Simulation summary

- orthorhombic La2NiO4 in Cmce, No. 64, Pb_La, 25% Pb doping: r2SCAN meta-GGA density of states within about 0.4 eV of the Fermi energy 0.084 states/eV per atom, spin polarisation near the Fermi level 94.78 %, M_tot per cell 3 Bohr magnetons, maximum local spin moment 1.327 Bohr magnetons
- Co8CuIrAl10 in P2/m: DFT-LDA density of states within about 0.4 eV of the Fermi energy 0.474 states/eV per atom
- D022 TaAl3, Zr_Ta, 1/9 substitution: rev-vdW-DF2 density of states within about 0.4 eV of the Fermi energy 0.204 states/eV per atom
- NbW3Se6Te2 in P3m1: r2SCAN+rVV10 density of states within about 0.4 eV of the Fermi energy 0.242 states/eV per atom